Task: estimate the LDA+SOC result for IrRuPt2O8 in Immm.
Answer: DOS near EF (about ±0.4 eV) 0.531 states/eV per atom, largest local magnetic moment (spin contribution) 0.088 μ_B and max. abs. orbital moment on a single atom 0.017 μ_B